| formula | symmetry | system | functional | result |
|---|---|---|---|---|
| InCuFe2S4 | I-42m | +0.75% biaxial strain in the (001) plane | PBEsol | average DOS within approximately ±0.2 eV of the Fermi level 0.847 states/eV per atom; largest single-site spin moment (m_max) 2.701 μB; E_strained − E_unstrained 0.295 meV/atom; average in-plane normal stress (+ tensile, − compressive) 0.493 GPa |
| C18H12N2S2 | P-1, #2 | - | rVV10 | E_f -0.06 eV/atom |